Calculated properties

[PBEsol] Co₄FeNi₃ in Im3̄m (remark: doubtful: the cell is unstable against strain in DFT): elastic stiffness constant C11 = 178.8 GPa, elastic stiffness constant C12 = 238.3 GPa, elastic stiffness constant C44 = 157.8 GPa
[WC] VFeSb in F-43m, +1.5% uniaxial strain along [001], other dimensions held: theoretical bandgap energy = 0.30 eV
[HSE06] B2 TiIr: formation enthalpy = -0.85 eV atom⁻¹
[BEEF-vdW] AgNi₂AlO₄ in I4̄2m, +2.4% biaxial strain parallel to (110) (remark: doubtful: the cells may differ in a second way, such as a distortion that only some of them made, so their differences needn't come from the stated change; without LO-TO splitting): highest phonon wavenumber at q = 0 (without LO–TO splitting) = 673 cm^-1